First-principles data

[r2SCAN] a-In–Ga–Zn–O with cation ratio In:Ga:Zn = 5:1:3, O atom (bonded to 2 In and 1 Ga; 3.47 Å from the defect) at an O vacancy (charge +2; the missing O was bonded to 2 In and 2 Zn; nearest metals In at 2.4 Å, Zn at 2.5 Å, Zn at 2.5 Å, In at 2.7 Å and Zn at 3.0 Å) (remark: such values missed their lab check; a learned potential made the glass): quadrupole coupling C_Q of ¹⁷O = 5.52 MHz, field-gradient asymmetry η = 0.45
[r2SCAN] amorphous ternary oxide containing indium and gallium in a mole ratio of 2 to 1, O atom (bonded to 3 In at 2.07 to 2.21 Å), quenched structure 1, no defects (remark: such values missed their lab check; a learned potential made the glass): quadrupole coupling C_Q of ¹⁷O = 3.90 MHz, field-gradient asymmetry η = 0.23
[LAK on r2SCAN geometries] amorphous InGaZnO4 cooled from the melt at 3 K/ps, O atom (bonded to 1 In, 1 Ga and 1 Zn at 1.80 to 2.02 Å), quenched structure 5, no defects (remark: such values missed their lab check; a learned potential made the glass): quadrupole coupling C_Q of ¹⁷O = 5.06 MHz
[r2SCAN] a-In–Ga–Zn–O with cation ratio In:Ga:Zn = 4:1:1, O atom (bonded to 2 In, 1 Ga and 1 Zn; 3.15 Å from the defect) at an O vacancy (charge +2; the missing O was bonded to 2 In and 2 Zn; nearest metals In at 2.0 Å, Zn at 2.4 Å, In at 2.7 Å, Zn at 2.8 Å and In at 3.4 Å) (remark: such values missed their lab check; a learned potential made the glass; includes a lasting rearrangement of the glass): quadrupole coupling C_Q of ¹⁷O = -1.10 MHz, field-gradient asymmetry η = 0.84
[r2SCAN with semicore states] a-In–Ga–Zn–O with cation ratio In:Ga:Zn = 1:1:2, O atom (bonded to 1 In, 1 Ga and 2 Zn at 1.89 to 2.49 Å), quenched structure 2, no defects (remark: such values missed their lab check; a learned potential made the glass): quadrupole coupling C_Q of ¹⁷O = 4.16 MHz
[LAK on r2SCAN geometries] amorphous ternary oxide containing indium and zinc in a mole ratio of 1 to 1, O atom (bonded to 3 In; 3.32 Å from the defect) at interstitial H (charge +1; as a hydroxyl; nearest metals In at 2.3 Å, Zn at 2.5 Å, In at 2.6 Å, In at 2.6 Å and In at 2.9 Å) (remark: such values missed their lab check; a learned potential made the glass): quadrupole coupling C_Q of ¹⁷O = 4.44 MHz
[HSE06 on r2SCAN geometries] a-In–Ga–Zn–O with cation ratio In:Ga:Zn = 3:1:1, O atom (bonded to 2 In and 1 Zn at 1.90 to 2.15 Å), quenched structure 4, no defects (remark: such values missed their lab check; a learned potential made the glass): quadrupole coupling C_Q of ¹⁷O = 5.09 MHz
[r2SCAN with semicore states] amorphous In-Ga-Zn oxide (In:Ga:Zn = 3:1:2), O atom (bonded to 3 In and 1 Zn at 2.01 to 2.19 Å), defect-free, quenched sample 5 (remark: such values missed their lab check; a learned potential made the glass; the sign means little, as η is near 1): quadrupole coupling C_Q of ¹⁷O = 2.27 MHz
[r2SCAN] amorphous In-Ga-Zn oxide (In:Ga:Zn = 1:1:4), O atom (bonded to 1 In and 3 Zn; 2.99 Å from the defect) at interstitial H (charge +1; as a hydroxyl; nearest metals In at 2.5 Å, Zn at 2.5 Å, Zn at 2.5 Å, Zn at 2.7 Å and In at 2.8 Å) (remark: such values missed their lab check; a learned potential made the glass; includes a lasting rearrangement of the glass): quadrupole coupling C_Q of ¹⁷O = -1.67 MHz, field-gradient asymmetry η = 0.75
[r2SCAN] a-In–Ga–Zn–O with cation ratio In:Ga:Zn = 1:2:1, O atom (bonded to 3 Ga and 1 Zn; 2.92 Å from the defect) at an O vacancy (charge 0; the missing O was bonded to 2 Ga and 1 Zn; nearest metals Ga at 1.5 Å, Ga at 1.6 Å, Zn at 2.1 Å, Zn at 3.4 Å and Ga at 3.5 Å) (remark: such values missed their lab check; a learned potential made the glass): quadrupole coupling C_Q of ¹⁷O = 4.02 MHz, field-gradient asymmetry η = 0.79
[r2SCAN] a-In–Ga–Zn–O with cation ratio In:Ga:Zn = 2:1:2, O atom (bonded to 2 In and 2 Zn; 3.64 Å from the defect) at an O vacancy (charge +2; the missing O was bonded to 2 In and 1 Zn; nearest metals In at 2.1 Å, In at 2.4 Å, Zn at 2.7 Å, Ga at 3.1 Å and Zn at 3.4 Å) (remark: such values missed their lab check; a learned potential made the glass; the sign means little, as η is near 1): quadrupole coupling C_Q of ¹⁷O = 2.70 MHz, field-gradient asymmetry η = 0.92
[HSE06 on r2SCAN geometries] amorphous ternary oxide containing indium and gallium in a mole ratio of 3 to 1, O atom (bonded to 4 In; 3.75 Å from the defect) at an O vacancy (charge 0; the missing O was bonded to 3 In and 1 Ga; nearest metals Ga at 1.5 Å, In at 1.8 Å, In at 2.4 Å, In at 3.3 Å and Ga at 3.3 Å) (remark: such values missed their lab check; a learned potential made the glass): quadrupole coupling C_Q of ¹⁷O = -1.78 MHz
[LAK on r2SCAN geometries] a-In–Ga–Zn–O with cation ratio In:Ga:Zn = 3:2:1, O atom (bonded to 2 In and 1 Zn; 2.92 Å from the defect) at an O vacancy holding one H (charge +1; as H on metal; the missing O was bonded to 3 In and 1 Ga; nearest metals Ga at 2.1 Å, In at 2.2 Å, In at 2.3 Å, In at 2.6 Å and Zn at 3.6 Å) (remark: such values missed their lab check; a learned potential made the glass): quadrupole coupling C_Q of ¹⁷O = 5.28 MHz
[HSE06 on r2SCAN geometries] amorphous ternary oxide containing indium and zinc in a mole ratio of 2 to 1, O atom (bonded to 3 In; 3.36 Å from the defect) at interstitial H (charge -1; as H on metal; nearest metals Zn at 1.6 Å, In at 2.1 Å, In at 3.1 Å, In at 3.6 Å and Zn at 3.6 Å) (remark: such values missed their lab check; a learned potential made the glass; usually not the lowest form at this charge): quadrupole coupling C_Q of ¹⁷O = 5.29 MHz
[LAK on r2SCAN geometries] a-In–Ga–Zn–O with cation ratio In:Ga:Zn = 2:1:1, O atom (bonded to 3 In; 3.28 Å from the defect) at an O vacancy (charge 0; the missing O was bonded to 3 In; nearest metals In at 1.7 Å, In at 1.9 Å, In at 2.3 Å, In at 3.1 Å and Ga at 3.3 Å) (remark: such values missed their lab check; a learned potential made the glass): quadrupole coupling C_Q of ¹⁷O = 3.28 MHz
[LAK on r2SCAN geometries] amorphous ternary oxide containing indium and gallium in a mole ratio of 1 to 1, O atom (bonded to 2 In and 1 Ga at 1.82 to 2.15 Å) (the lower in coupling of 2 such), quenched structure 1, no defects (remark: such values missed their lab check; a learned potential made the glass): quadrupole coupling C_Q of ¹⁷O = 4.57 MHz
[r2SCAN] amorphous ternary oxide containing gallium and zinc in a mole ratio of 1 to 2, O atom (bonded to 3 Ga; 3.79 Å from the defect) at interstitial H (charge +1; as a hydroxyl; nearest metals Zn at 2.5 Å, Zn at 2.5 Å, Zn at 2.7 Å, Zn at 2.9 Å and Zn at 3.2 Å) (remark: such values missed their lab check; a learned potential made the glass; includes a lasting rearrangement of the glass): quadrupole coupling C_Q of ¹⁷O = 4.71 MHz, field-gradient asymmetry η = 0.50
[LAK on r2SCAN geometries] a-In–Ga–Zn–O with cation ratio In:Ga:Zn = 1:3:6, O atom (neighbours Ga at 1.86 Å (which has 4 O), Ga at 1.98 Å (4 O), Zn at 2.06 Å (4 O), Zn at 2.08 Å (4 O); 3.01 Å from the defect) at an O vacancy (charge 0; the missing O was bonded to 2 Ga and 1 Zn; nearest metals Ga at 1.3 Å, Ga at 1.7 Å, Zn at 2.3 Å, Ga at 3.1 Å and Zn at 3.1 Å) (remark: such values missed their lab check; a learned potential made the glass): quadrupole coupling C_Q of ¹⁷O = -3.12 MHz, field-gradient asymmetry η = 0.29
[HSE06 on r2SCAN geometries] a-In–Ga–Zn–O with cation ratio In:Ga:Zn = 1:3:2, O atom (bonded to 3 Ga; 3.31 Å from the defect) at an O vacancy holding one H (charge +1; as H on metal; the missing O was bonded to 2 Ga and 1 Zn; nearest metals Ga at 1.7 Å, Zn at 1.9 Å, Ga at 2.1 Å, Ga at 2.9 Å and In at 3.5 Å) (remark: such values missed their lab check; a learned potential made the glass): quadrupole coupling C_Q of ¹⁷O = 6.38 MHz
[HSE06 on r2SCAN geometries] a-In–Ga–Zn–O with cation ratio In:Ga:Zn = 4:2:3, O atom (bonded to 3 In and 1 Zn; 3.75 Å from the defect) at interstitial H (charge -1; as H on metal; nearest metals In at 1.7 Å, In at 2.1 Å, Zn at 2.9 Å, Ga at 3.0 Å and In at 3.1 Å) (remark: such values missed their lab check; a learned potential made the glass; usually not the lowest form at this charge): quadrupole coupling C_Q of ¹⁷O = -3.50 MHz
[r2SCAN] a-In2O3, O atom (bonded to 4 In; 2.76 Å from the defect) at an O vacancy holding one H (charge +1; as H on metal; the missing O was bonded to 4 In; nearest metals In at 2.0 Å, In at 2.5 Å, In at 2.6 Å, In at 3.0 Å and In at 3.7 Å) (remark: such values missed their lab check; a learned potential made the glass): quadrupole coupling C_Q of ¹⁷O = 3.45 MHz, field-gradient asymmetry η = 0.62
[LAK on r2SCAN geometries] a-In–Ga–Zn–O with cation ratio In:Ga:Zn = 5:1:6, O atom (bonded to 2 In and 1 Ga at 1.84 to 2.16 Å), quenched structure 4, no defects (remark: such values missed their lab check; a learned potential made the glass): quadrupole coupling C_Q of ¹⁷O = 4.68 MHz
[r2SCAN] amorphous ternary oxide containing indium and zinc in a mole ratio of 1 to 5, O atom (bonded to 4 Zn; 2.79 Å from the defect) at an O vacancy (charge 0; the missing O was bonded to 1 In and 3 Zn; nearest metals Zn at 1.6 Å, Zn at 1.7 Å, In at 2.2 Å, Zn at 2.6 Å and Zn at 3.1 Å) (remark: such values missed their lab check; a learned potential made the glass): quadrupole coupling C_Q of ¹⁷O = 1.53 MHz, field-gradient asymmetry η = 0.19